Simulation summary

* wurtzite GaN co-doped with Li (4.17% of cation sites) and Hf (8.33% of cation sites), zero external stress, random alloy modelled by one Ga₄₂Hf₄Li₂N₄₈ SQS: LDA (remark: the same calculation in r2SCAN+rVV10 missed its lab check) ε∞,⊥ 5.87, εzz^∞ (z ∥ c) 6.07
* bare Mo(110), reaction C6H9* + H2 → hexyne + H* at a full inhibitor layer of 3-hexyne (bound by hexyne → C6H9* + ½ H2; 3.3 per nm²), 1.54 nm² cell: rev-vdW-DF2//r²SCAN+rVV10 (remark: r2SCAN+rVV10 missed its lab check on layers' densities and losses; a lower path may exist; the reference surface relaxed to a lower form; the saddle covers only part of the step; the saddle may be that of another motion; the top comes before the co-reactant splits) activation barrier from the adsorbed state 0.58 eV, apparent activation energy relative to the separated reactants 0.51 eV
* 180° domain wall on the (101̄0) plane in wurtzite Al₀.₇₅₀Yb₀.₂₅₀N, IDB* (zigzag) domain wall, one random supercell of 216 sites, no configurational averaging: r²SCAN+rVV10 (remark: not checked against measurements) domain wall energy 139 mJ/m², mean DW migration barrier, planar wall, per step 408 mJ/m²
* amorphous In-Ga-Zn-O (In:Ga:Zn = 2:1:1), In atom (neighbours O at 2.10, 2.13, 2.15, 2.24 and 2.32 Å; nearest metal Ga at 3.04 Å; 2.23 Å from the defect) with the most spin in its sphere at an O vacancy (charge +1; the missing O was bonded to 2 In and 2 Zn; nearest metals Zn at 2.2 Å, In at 2.2 Å, In at 2.3 Å, Zn at 2.5 Å and Zn at 3.5 Å): HSE06 on r²SCAN geometries (remark: a learned potential made the glass; it may ionize in a larger cell; this form is never the stable one in HSE06) site-projected s spin magnetisation (PAW sphere) 0.050 electrons, l = 1 projected spin population in the atom's PAW augmentation sphere 0.024 electrons, d-orbital spin population in the atom's PAW sphere 0.006 electrons
* indium gallium zinc oxide (P2/m), Al substituting for Zn neighboring N substituting for O, Ga and Zn ordered in rows, charge +1, spin 1/2, on the O site with 2 Ga and 2 Zn at a mean 2.03 Å, about Cs symmetry, nucleus: O with 2 Ga at 1.92 Å, 1 Zn at 2.03 Å and 1 Al at 2.22 Å, 2.79 Å from the atom with the most spin: r²SCAN on HSE06 geometries ¹⁷O quadrupole coupling constant 3.78 MHz, Voronoi atomic spin population ρ 0.026 electrons
* free pair of neutral boron and yttrium atoms, zero of energy at infinitely separated atoms, lowest electronic state obtained: scalar-relativistic MP2 (remark: not checked against measurements) pair potential V(r) at r = 0.125 Å 9166.0 eV, pair potential V(r) at r = 0.15 Å 6614.9 eV, pair potential V(r) at r = 0.2 Å 3838.3 eV, pair potential V(r) at r = 0.25 Å 2486.9 eV, pair potential V(r) at r = 0.3 Å 1705.1 eV, pair potential V(r) at r = 0.35 Å 1184.7 eV
* F-terminated amorphous Al₂O₃ (7.2 F nm⁻²), HfCl4 adsorbed, A = 1.11 nm² per cell: transition-state theory on optB88-vdW//r²SCAN+rVV10 (remark: not checked against measurements; includes a rearrangement of the surface; one patch of a glass that a learned potential made; the slab has a lower form) Arrhenius activation energy of molecular desorption at 250 °C 1.30 eV, log10 of the molecular desorption rate constant in s⁻¹ at 150 °C 2.4, log10 of the molecular desorption rate constant in s⁻¹ at 250 °C 5.4, log10 of the molecular desorption rate constant in s⁻¹ at 350 °C 7.4, log10 of the molecular desorption rate constant in s⁻¹ at 450 °C 8.8
* CHCHC adsorbed on Ru(10-11): RPBE//rev-vdW-DF2 (remark: the same calculation in rev-vdW-DF2 missed its lab check) energy of formation from CH₄(g) and H₂(g) 3.28 eV
* low quartz (silicon(IV) oxide), S substituting for O, charge state +2: r2SCAN (remark: such values missed their lab check; metastable, as the same atoms form a lower defect) O 1s binding energy shift relative to defect-free bulk in the initial-state approximation (single atom 2.3 Å from the defect centre) 5.27 eV, O 1s binding energy shift relative to defect-free bulk in the initial-state approximation (single atom 2.5 Å from the defect centre) 2.45 eV, O 1s binding energy shift relative to defect-free bulk in the initial-state approximation (single atom 2.7 Å from the defect centre) 2.27 eV, O 1s binding energy shift relative to defect-free bulk in the initial-state approximation (single atom 2.8 Å from the defect centre) 2.21 eV, initial-state O 1s BE shift vs. pristine bulk (one atom at 3.0 Å from the defect center, lower-valued of 2 distinct environments there) 2.04 eV, oxygen 1s initial-state chemical shift in binding energy, referenced to the perfect lattice and averaged over the 2 atoms in the higher-valued of 2 distinct sets lying 3.0 Å from the centre of the defect 2.17 eV
* zinc-blende gallium monoarsenide, Zn interstitial, q = +2, defect density 1×10²⁰ cm⁻³, without phonon-carrier scattering: r²SCAN + T-matrix and Boltzmann transport (remark: this method missed its lab check on dopants that give free carriers; the defect's scattering is probably a little low) κL (300 K, massless defect, IFC perturbation only) 28.5 W/m-K
* bixbyite diindium trioxide (Ia3̄), In-site vacancy, charge 0, spin 1/2, on the In site with 6 O at a mean 2.19 Å, about C2 symmetry, nucleus: In with 5 O at 2.05 to 2.21 Å, 3.16 Å from the atom with the most spin, mean of 2 alike: PBEsol on HSE06 geometries (remark: the isotropic part lacks core polarization) A_iso(¹¹⁵In) -8.10 MHz, ¹¹⁵In anisotropic HF coupling A_aniso (A∥ = A_iso + 2A_aniso) 0.31 MHz
* acac(ads) + NH₃(ads) → Hacac(ads) + NH₂(ads) on Ir(211), Hacac: acetylacetone (enol), acac: acetylacetonate: optB88-vdW//rev-vdW-DF2 (remark: the same calculation in rev-vdW-DF2 missed its lab check; the barrier may be too low, as DFT didn't follow the whole path) activation energy relative to the separately adsorbed reactants 1.01 eV
* an extra Sb atom in amorphous Si3N4, charge +3, mean over cells' lowest sites: r2SCAN (remark: this method missed its lab check; a learned potential made the glass; the guest binds to a flaw of the glass in some cells) nearest-neighbor distance of Sb 2.09 Å
* clean copper (111) surface, tetrakis(dimethylamido)hafnium adsorbed on a full inhibitor layer of hexafluoroacetylacetone (enol) (bound by Hhfac → C5HO2F6* + ½ H2; 2.7 per nm²), less one molecule per cell,, 1.48 nm² surface unit cell, gas-phase pressure of 10 Pa: transition-state theory on optB88-vdW//r²SCAN+rVV10 (remark: not checked against measurements; the inhibitors move aside, over an unknown barrier; with estimated vibrations) log10 of the equilibrium fractional coverage by the intact molecule at 250 °C, ignoring reactions -3.4
* one N atom replacing one O atom in amorphous In-Zn oxide (In:Zn atomic ratio 1:3), in place of an O atom that was bonded to two Zn (1.99, 2.02 Å) and two In (2.13, 2.30 Å): r2SCAN (remark: a learned potential made the glass; not checked against measurements, and a related check on crystals missed; a single hole may be bound too weakly; one site in one model; the holes would rather be in the valence band) (0/+1) level's depth below the conduction band minimum 1.18 eV, (0/+1) level relative to the valence band maximum -0.17 eV
* monoclinic HfO₂(1̄11) hydroxylated to 2.3 bridged and 2.3 terminal OH groups/nm², surface Hf atom (bonded to 6 O, and to N of the adsorbate; 1.5 Å below the adsorbate-free surface's top heavy atom) beside intact adsorbed NEt3, adsorption density 0.76 nm⁻²: r²SCAN on r²SCAN+rVV10 geometries Bader charge on Hf in the ground state 2.66 e, final-state Bader charge of Hf, including the core-hole charge 2.76 e
* wurtzite GaN co-doped with Ca (4.17% of cation sites) and Hf (4.17% of cation sites), zero external stress, random alloy modelled by one Ga₄₄Ca₂Hf₂N₄₈ SQS: r²SCAN+rVV10 CN_eff(N) 3.9, mean N bond length 1.956 Å
* 3C-carborundum (F4̄3m), O substituting for C neighboring O substituting for C, lowest-energy configuration for each charge state: HSE06 (remark: the pair may not be bound; not checked against measurements) (+2/+4) level relative to the valence band maximum 0.70 eV, ∂(ε(+4/+2) − E_VBM)/∂P 6 meV/GPa, pressure dependence of the (+4/+2) level depth below EC, d(EC − ET)/dP -8 meV/GPa
* TiN(111), with a full layer of O in the places of the next N, and H on one O in three, carrying the product of O-H* + RuO4 → O* and (RuO4·H)*, reaction RuO3(OH)* + H2 → RuHO3* + H2O, A = 0.93 nm² per cell: rev-vdW-DF2//r²SCAN+rVV10 (remark: not checked against measurements; a higher saddle may lie on the way; the reference surface relaxed to a lower form) apparent activation energy relative to the separated reactants 0.17 eV
* diffusion of the Si vacancy along the coincidence interface of B20 CoSi(001) with Ti-terminated TiN(111), periodic interface cell with 6:15 surface cells, 0° between the lattices, TiN strain 1.5% × -2.4%: r2SCAN (remark: this method missed its lab check; an idealized interface; the host has moments that may be an artifact; not relaxed in its magnetic state; the interface was relaxed in a higher electronic state) energy barrier to migration along [100] 1.61 eV, energy barrier to migration along [010] 1.61 eV, migration barrier along the easiest direction, referenced to bulk 0.53 eV, migration barrier in the easiest direction minus the bulk's, plus the segregation energy -0.38 eV
* a shorted capacitor of tetragonal (P4mm) PbTiO3 (001) between Pd(001) electrodes, 17 cation planes thick, ending in TiO2, fcc Pd strained to fit the film, abrupt single-domain model: r²SCAN+rVV10 (remark: the same calculation in HSE06 missed its lab check; carriers spilled into the film in r2SCAN+rVV10, so barriers and fields reflect a pinned band edge, not the interface) electron SBH at the interface on the tail side of the polarization vector 1.05 eV, n-type Schottky barrier with polarisation pointing towards the interface -0.03 eV, EF − EV at the interface that the polarisation points away from 0.95 eV, p-type Schottky barrier with polarisation pointing towards the interface 2.03 eV
* P at the metal/ceramic-type coincidence boundary joining Ir(111) to the Si-terminated (111) face of 3C-SiC, A = 0.77 nm² per solute, coincidence lattice of 4:3 surface meshes, azimuthal rotation 30°, SiC strained by 1.9% and 1.9%: RPBE (remark: the same calculation in r2SCAN missed its lab check; an idealized interface, with no sites tried inside the SiC; the conductor would break within itself first; includes a transfer of charge that parted faces wouldn't have) Rice-Wang change in work of separation per solute atom, solute on the SiC fracture surface (negative if embrittling) -2.02 eV
* gas-phase DEA reaction ReOF + e⁻ → ReF⁻ + O: r²SCAN-D4//ωB97X-D3(BJ) (remark: not checked against measurements) thermodynamic threshold (T = 0 K) 5.93 eV
* LuRuB₄ (Pbam), after r2SCAN structural relaxation, unit cell with c < a < b: HSE06 + Boltzmann transport with a constant mean free path (remark: the same calculation in r2SCAN missed its lab check) Hall carrier concentration nH at 295 K (from the magnitude of the mean RH) 0.870 ×10²² cm⁻³, μH/λ at 295 K (mean free path λ in nm) 1.95 cm² V⁻¹ s⁻¹